First-principles data

formula	symmetry	case	theory	remark	result
RhSeSO8	Cm	-	rev-vdW-DF2	-	average distance from S to its 4 nearest neighbors 1.507 angstrom; average distance from Se to its 4 nearest neighbors 1.714 angstrom
NiPS	P2_1/c	(110) facet, 7.7 Å thick film	r2SCAN+rVV10	-	workfunction 5.2 eV
Ca2Pd2Cu	Immm	-	DFT (PBEsol)	without LO-TO splitting	highest optical phonon frequency at Γ 224 cm^-1
Sc2SiS	Cmcm	neutral Si interstitial, pure-element reservoirs, 32-atom supercell	PET-MAD-S 1.6 (machine-learned potential)	-	E_form 4.2 eV